First-principles data

Task: estimate the harmonic transition-state theory on optB88-vdW//rev-vdW-DF2 result for the reaction IrCp(CO)2* → Ir(CO)2* + (Cp)* on Ir(211) (remark: the same calculation in rev-vdW-DF2 missed its lab check on barriers; the barrier may be too low, as DFT didn't follow the whole path; it probably has a faster way to split; an earlier saddle may be higher).
Answer: log₁₀(k_−1/s⁻¹), reverse step, per site with θ = 1 for each reacting adsorbate, T = 300 °C 5.8 and log10 of the reactive sticking coefficient at 300 °C 0.0

Q: What does harmonic transition-state theory on RPBE//rev-vdW-DF2 give for the reaction Ti(Cp)* → Ti* + (Cp)* on Si-terminated C54-TiSi2(111) (remark: the surface itself rearranges)?
A: The log₁₀(k_−1/s⁻¹), reverse step, per site with θ = 1 for each reacting adsorbate, T = 300 °C is 10.3.

Task: estimate the harmonic transition-state theory on RPBE//rev-vdW-DF2 result for the reaction Al(C2H5)2(Cp)* → Al(C2H5)2* + (Cp)* on Al-terminated Al3Ti(110) (remark: the barrier may be far too high, as the path may not begin at the reactant's lowest pose; DFT didn't follow the whole path).
Answer: log₁₀(k_−1/s⁻¹), reverse step, per site with θ = 1 for each reacting adsorbate, T = 300 °C 3.8 and log10 of the reactive sticking coefficient at 300 °C -10.8

Q: What does harmonic transition-state theory on RPBE//rev-vdW-DF2 give for the elementary step MoO(CH3)Cl2* + H* → MoOCl2* + CH4* on Mo(110) (remark: a lower path, on which other bonds change too, may exist; the barrier may be far too high, as the path may not begin at the reactant's lowest pose; further bonds break past the saddle)?
A: The log₁₀(k_−1/s⁻¹), reverse step, per site with θ = 1 for each reacting adsorbate, T = 300 °C is -4.4.

Q: What does harmonic transition-state theory on rev-vdW-DF2 give for SiI3* → SiI2* + I* on the Si-terminated tetragonal WSi2(112) surface (remark: this method missed its lab check on barriers; a pose with a barely broken bond is lower)?
A: The log₁₀(k_−1/s⁻¹), reverse step, per site with θ = 1 for each reacting adsorbate, T = 300 °C is 5.8.

Task: estimate the harmonic transition-state theory on rev-vdW-DF2 result for the reaction Ni(CO)4* → Ni(CO)3* + CO* on Ni/Si-terminated NiSi(111) precovered with 5.2 Si per nm² (1.16 nm² cell) (remark: this method missed its lab check on clean surfaces' barriers; the barrier may be far too high, as the top wasn't joined to the reactant; no saddle, as the path falls straight to the products).
Answer: log₁₀(k_−1/s⁻¹), reverse step, per site with θ = 1 for each reacting adsorbate, T = 300 °C 2.2 and log10 of the reactive sticking coefficient at 300 °C -2.9

Q: What does harmonic transition-state theory on RPBE//rev-vdW-DF2 give for the surface reaction Nb(CH3)3Cl_ads → Nb(CH3)2Cl_ads + CH3_ads on NbSi2(10-12), Si termination (remark: the surface itself rearranges; the path may rise further; the barrier may be too low, as DFT didn't follow the whole path; only an estimate, as no saddle converged)?
A: The log₁₀(k_−1/s⁻¹), reverse step, per site with θ = 1 for each reacting adsorbate, T = 300 °C is -0.3.

Q: What does harmonic transition-state theory on rev-vdW-DF2 give for O2 dissociation (O2* → 2 O*) on Ru(0001) with 2.5 preadsorbed acac ligands per nm² (1.59 nm² cell, acac: acetylacetonate) (remark: this method missed its lab check on clean surfaces' barriers; the barrier may be far too high, as the top wasn't joined to the reactant; no saddle, as the path falls straight to the products)?
A: The log₁₀(k_−1/s⁻¹), reverse step, per site with θ = 1 for each reacting adsorbate, T = 300 °C is -19.4.

Q: What does harmonic transition-state theory on optB88-vdW//rev-vdW-DF2 give for the TiI4* + AlCl3* ⟶ AlCl3I* + TiI3* step at the Al-terminated γ-TiAl (110) slab (remark: the same calculation in rev-vdW-DF2 missed its lab check on barriers; DFT didn't follow the whole path)?
A: The log₁₀(k_−1/s⁻¹), reverse step, per site with θ = 1 for each reacting adsorbate, T = 300 °C is 4.2.

Task: estimate the harmonic transition-state theory on optB88-vdW//rev-vdW-DF2 result for the H-transfer step from adsorbed SiH2 to the Rh(111) surface, SiH2* → SiH* + H* (remark: the same calculation in rev-vdW-DF2 missed its lab check on barriers; further bonds break past the saddle).
Answer: log₁₀(k_−1/s⁻¹), reverse step, per site with θ = 1 for each reacting adsorbate, T = 300 °C 9.2

Q: What does harmonic transition-state theory on rev-vdW-DF2 give for the reaction CNH2* → NH2* + C* on Si-terminated CoSi2(111) (remark: this method missed its lab check on barriers; the surface itself rearranges)?
A: The log₁₀(k_−1/s⁻¹), reverse step, per site with θ = 1 for each reacting adsorbate, T = 300 °C is 3.0.

Q: What does harmonic transition-state theory on optB88-vdW//rev-vdW-DF2 give for the reaction Al(C2H5)2(EtCp)* → Al(C2H5)2* + (EtCp)* on Al/Ni-terminated NiAl(110) (remark: the same calculation in rev-vdW-DF2 missed its lab check on barriers; only an estimate, as no saddle converged)?
A: The log₁₀(k_−1/s⁻¹), reverse step, per site with θ = 1 for each reacting adsorbate, T = 300 °C is 7.4 and the log10 of the reactive sticking coefficient at 300 °C is 0.0.

Q: What does harmonic transition-state theory on r²SCAN+rVV10//rev-vdW-DF2 give for the dissociation of adsorbed MoO2(NH)Br2 into adsorbed MoO2(NH)Br and Br on Mo/N-terminated β-Mo2N(001) (remark: the same calculation in rev-vdW-DF2 missed its lab check on barriers; the program warned about an electronic state)?
A: The log₁₀(k_−1/s⁻¹), reverse step, per site with θ = 1 for each reacting adsorbate, T = 300 °C is -0.2.

Task: estimate the harmonic transition-state theory on r²SCAN+rVV10//rev-vdW-DF2 result for *SiF2I → *SiF2 + *I on TaSi2(10-12) (Si-terminated) (remark: the same calculation in rev-vdW-DF2 missed its lab check on barriers; the surface itself rearranges).
Answer: log₁₀(k_−1/s⁻¹), reverse step, per site with θ = 1 for each reacting adsorbate, T = 300 °C 8.5

Q: What does harmonic transition-state theory on rev-vdW-DF2 give for the CH2CNCH2* fragmentation step giving CH2N* + CH2C* on a θ-CuAl2(001) slab terminated by Al (remark: this method missed its lab check on barriers; the barrier may be too low, as DFT didn't follow the whole path)?
A: The log₁₀(k_−1/s⁻¹), reverse step, per site with θ = 1 for each reacting adsorbate, T = 300 °C is 3.0.

Task: estimate the harmonic transition-state theory on optB88-vdW//rev-vdW-DF2 result for SiHI2* → SiI2* + H* on the Si-terminated (10-11) surface of hexagonal MoSi2 (remark: the same calculation in rev-vdW-DF2 missed its lab check on barriers; the surface itself rearranges; the saddle has no imaginary mode on a rigid slab; the barrier may be too low, as DFT didn't follow the whole path).
Answer: log₁₀(k_−1/s⁻¹), reverse step, per site with θ = 1 for each reacting adsorbate, T = 300 °C 6.5